Simulation summary

## α-cristobalite SiO2(101) with 4.9 single silanols per nm², band of the bend of OH bonded to Si (the lower in wavenumber of 2 such; one mode per cell) at the reacting site after the step O-H* + SiMe3(NEt2) → O-SiMe2(NEt2)* + CH4, 1.6 nm² cell
GGA-PBEsol results
remark: not checked against measurements; the product may have lower forms; rough, from few k-points
infrared intensity per cell, sum of the two in-plane polarizations: 11 km/mol